In₂O₃ (amorphous), reaction In-O + HBr → In-Br + H-O of one molecule with one In-O bond, before the molecule is introduced, representative 2.19 Å In–O bond, attacked In with 6 O neighbours, leaving O with 4 In at 97°, 98°, 99° to the bond
functional: r²SCAN+rVV10
remark: a learned potential made the glass
Bader effective charge of the In being attacked: 1.93 e
q_Bader(leaving O): -1.27 e